DFT results

low-density a-InGaZnO4 (ρ = 4.75 g/cm³), In atom (neighbours O at 2.10, 2.14, 2.15, 2.20, 2.24 and 2.42 Å; nearest metal In at 3.15 Å; 2.69 Å from the defect) at interstitial H (charge +1; as a hydroxyl; nearest metals In at 2.6 Å, In at 2.7 Å, Zn at 3.0 Å, Zn at 3.6 Å and Zn at 3.8 Å) by r2SCAN (remark: not checked against measurements; a learned potential made the glass; without the cell's charged background, about 0.2 eV higher per unit of positive charge; with the core hole its sign may differ) => initial-state In 1s binding-energy shift (relative to its element's mean in the defect-free film) 0.33 eV, initial-state In 1s binding-energy shift (relative to the same atom without the defect) 0.54 eV